Compound; System; Functional; Remark; 0 K bond dissociation energy [eV]
gas-phase dissociation i-C3F7CN → CF3CF(CF2)CN + F; parent molecule: heptafluoroisobutyronitrile; PBE0-D3(BJ)//ωB97X-D3(BJ); not checked against measurements; 5.11
gas-phase dissociation c-C4H2F6 → C4HF6 (SMILES FC1(F)[CH]C(F)(F)C1(F)F) + H; parent molecule: 1,1,2,2,3,3-hexafluorocyclobutane; r2SCAN-D4//ωB97X-D3(BJ); not checked against measurements; 4.18
removal of one bromine atom from an isolated TiBr4 molecule to leave TiBr3; -; CCSD(T)//ωB97X-D3(BJ); "not checked against measurements; some of this molecule's thresholds have a large triples correction"; 3.35
gas-phase dissociation TiCl2(NEtMe) → TiCl2 + NEtMe; -; ωB97M-V//ωB97X-D3(BJ); not checked against measurements; 3.31
gas-phase dissociation PdCp(NH2) → PdCp + NH2; -; B2GP-PLYP-D3(BJ)//ωB97X-D3(BJ); "not checked against measurements; a structure keeps a stray imaginary mode"; 2.45
gas-phase dissociation MgMe → Mg + CH3; -; B2GP-PLYP-D3(BJ)//ωB97X-D3(BJ); not checked against measurements; 1.03
gas-phase dissociation MoCp(allyl)(CO) → MoCp(CO) + allyl; -; PBE0-D3(BJ)//ωB97X-D3(BJ); "not checked against measurements; a ground state's spin is unsure"; 3.31
gas-phase dissociation Nb(NtBu)H3 → Nb(NtBu)H2 + H; -; r2SCAN-D4//ωB97X-D3(BJ); not checked against measurements; 2.98